β-Si3N4, complex of B at the Si position and a H interstitial defect, charge -1, spin 1/2, about C1 symmetry, nucleus: N with 1 B at 1.62 Å and 2 Si at 1.73 Å, 2.35 Å from the atom with the most spin by HSE (remark: this charge is never the stable one) -> isotropic ¹⁴N hyperfine coupling a 6.89 MHz, axial ¹⁴N hyperfine coupling b (A∥ = a + 2b) 4.00 MHz, quadrupole coupling eQVzz/h of ¹⁴N -2.42 MHz, field-gradient asymmetry η 0.32, net spin on the atom (in its Voronoi cell) 0.065 electrons, net s spin on the atom (in its PAW sphere) 0.003 electrons